DFT results

Al1 H1 P1 Rb1 (space group P6_3mc) (biaxially strained by -3% in the (0001) plane) was studied in DFT-LDA, where its lowest zone-centre optic mode frequency (negative when imaginary) equals 66.57 cm⁻¹.
Be1 Te4 Zn3 (space group P-43m) (biaxially strained by +1.5% in the (001) plane) was studied in GGA-PBEsol, where its lowest zone-centre optic mode frequency (negative when imaginary) equals 50.87 cm⁻¹, its average high-frequency dielectric constant equals 8.627, its mean long-wavelength refractive index equals 2.937 and its birefringence n_∥ − n_⊥ relative to the optic axis equals -0.032.
Within r2SCAN meta-GGA, O8 Sr3 V2 (space group R-3m) (+3% (10-10) biaxial strain, out-of-plane dimension fixed) is found to have a lowest zone-centre optic mode frequency (negative when imaginary) of -79.61 cm⁻¹, an average high-frequency dielectric constant of 3.481 and a mean long-wavelength refractive index of 1.866.
Within r²SCAN+D3(BJ), HgPSeS2 (space group C2/m) is found to have a lowest zone-centre optic mode frequency (negative when imaginary) of -59.07 cm⁻¹.
Ba2 Ir1 O4 (space group I4/mmm) (under +2.4% shear between [100] and [001]) was studied in PET-OMat-S (machine-learned potential), where its lowest zone-centre optic mode frequency (negative when imaginary) equals 90.47 cm⁻¹.
BeAg2GeTe3Se (space group P1) was studied in HSE06 hybrid DFT, where its lowest zone-centre optic mode frequency (negative when imaginary) equals 31.57 cm⁻¹.
As2 In6 N3 P1 (space group P31m) (pressure: 2 GPa) was studied in r2SCAN meta-GGA, where its lowest zone-centre optic mode frequency (negative when imaginary) equals 51.96 cm⁻¹.
Hf1 Se6 Sn2 (space group R-3) (+1.2% strain applied along the [11-20] axis) was studied in rVV10, where its lowest zone-centre optic mode frequency (negative when imaginary) equals 19.01 cm⁻¹.
Cr3 W5 (space group Im-3m) was studied in r2SCAN meta-GGA, where its lowest zone-centre optic mode frequency (negative when imaginary) equals 109.0 cm⁻¹.
Within DFT-LDA, PbGe7 (space group P-4m2) is found to have a lowest zone-centre optic mode frequency (negative when imaginary) of 43.22 cm⁻¹.
Within GGA-PBEsol, Cu2 I4 Zn1 (space group I-42m) (+1% strain applied along the [100] axis) is found to have a lowest zone-centre optic mode frequency (negative when imaginary) of 50.57 cm⁻¹, an average high-frequency dielectric constant of 5.810 and a mean long-wavelength refractive index of 2.410.
Co1 Mo1 Pt1 Ta1 (space group Pmmm) was studied in PET-OMat-S (machine-learned potential), where its lowest zone-centre optic mode frequency (negative when imaginary) equals 113.3 cm⁻¹.
Within GGA-PBEsol, Cu1 Hg1 Li1 S4 Sn1 (space group I-4) is found to have a lowest zone-centre optic mode frequency (negative when imaginary) of 47.97 cm⁻¹.
Within PET-OMAD-S (machine-learned potential), TiPd7 (space group I4/mmm) (-1.2% biaxial strain in the (100) plane) is found to have a lowest zone-centre optic mode frequency (negative when imaginary) of 105.6 cm⁻¹.
Al1 F6 Y1 (space group Fm-3m) was studied in r²SCAN+D3(BJ), where its lowest zone-centre optic mode frequency (negative when imaginary) equals -35.90 cm⁻¹, its average high-frequency dielectric constant equals 1.889, its mean long-wavelength refractive index equals 1.374 and its birefringence n_∥ − n_⊥ relative to the optic axis equals 0.000.
Within r2SCAN meta-GGA, Cu2HgGeTeSSe2 (space group P1) is found to have a lowest zone-centre optic mode frequency (negative when imaginary) of 31.37 cm⁻¹.
Within HISS, chalcopyrite ZnSiN2 (biaxially strained by -2% in the (110) plane) is found to have a lowest zone-centre optic mode frequency (negative when imaginary) of 197.1 cm⁻¹.
Within optPBE-vdW, Hf3 Pd1 (space group P4/mmm) is found to have a lowest zone-centre optic mode frequency (negative when imaginary) of 89.37 cm⁻¹.
Hf2SnS2Se4 (space group P3m1) (-2% uniaxial strain along [11-20]) was studied in r²SCAN+D3(BJ), where its lowest zone-centre optic mode frequency (negative when imaginary) equals 17.24 cm⁻¹.
Within r2SCAN meta-GGA, cubic SrF2 is found to have a lowest zone-centre optic mode frequency (negative when imaginary) of 224.6 cm⁻¹.
Ag1 Al1 O2 (space group I-42d) was studied in GGA-PBEsol, where its lowest zone-centre optic mode frequency (negative when imaginary) equals 49.34 cm⁻¹.
Within PET-OMat-S (machine-learned potential), Pd5 Rh1 (space group P4/mmm) is found to have a lowest zone-centre optic mode frequency (negative when imaginary) of 66.39 cm⁻¹.
Within GGA-PBEsol, Al1 As3 Ga3 P1 (space group Amm2) is found to have a lowest zone-centre optic mode frequency (negative when imaginary) of 59.25 cm⁻¹, a direction-averaged lattice contribution to the thermal conductivity at 300 K of 32.31 W/m-K and an isotropic average of the lattice thermal conductivity tensor at 300 K in the absence of isotopic disorder of 32.87 W/m-K.
Within GGA-PBEsol, HgZnSe2 (space group P-4m2) (at 6 GPa) is found to have a lowest zone-centre optic mode frequency (negative when imaginary) of 16.68 cm⁻¹.